Simulation summary

CaTiSiO5 (C2/c) by HSE06+D3 => calculated minimum vertical gap between the valence and conduction bands 4.90 eV
ZnIn2Te4 (I-4), on the r2SCAN+rVV10 structure by PBE0 => calculated minimum vertical gap between the valence and conduction bands 2.33 eV [expt.: smallest direct gap 1.87 eV (reflectivity)]